First-principles data

Formula & Space group & Functional & Work function Φ [eV] \\
\hline
Sc$_{3}$Bi$_{2}$Se(10$\bar{1}$0) & P6$_{3}$/mmc & r2SCAN+rVV10 & 4.39 \\
Na$_{2}$SnBi(010) & Pbcm & r2SCAN+rVV10 & 2.42 \\